First-principles data

Crystal & Symmetry & Functional & Result \\
\hline
lawsonite (CaAl2Si2O7(OH)2·H2O) & No. 63 & DFT-r2SCAN & Vzz at the Ca nucleus -1.41 ×10²¹ V/m²; (Vxx − Vyy)/Vzz at the Ca site 0.01; absolute value of the nuclear quadrupole coupling constant of calcium 1.39 MHz; highest-frequency Ca NQR line 0.298 MHz; Vzz at the Al nucleus 1.68 ×10²¹ V/m²; (Vxx − Vyy)/Vzz at the Al site 0.39 \\
YSc2MgPd4 & No. 166 & DFT-r2SCAN & distance between the nearest scandium and palladium atoms 2.75 Å; distance between the nearest magnesium and palladium atoms 2.77 Å; distance between the nearest yttrium and palladium atoms 2.89 Å \\
Zr2ON2 & No. 1 & DFT-r2SCAN & per-atom electron population of the occupied Zr(4d) states 1.9; band center ε_4d − E_VBM of occupied Zr states -3.07 eV; per-atom electron population of the occupied O(2p) states 4.9; band center ε_2p − E_VBM of occupied O states -3.81 eV; per-atom electron population of the occupied N(2p) states 4.2; band center ε_2p − E_VBM of occupied N states -1.98 eV \\
CoPtSn4 & R-3m & DFT-r2SCAN & interband part of Im ε(ω) at a photon energy of 3 eV 19; interband part of Im ε(ω) at a photon energy of 5 eV 9.1 \\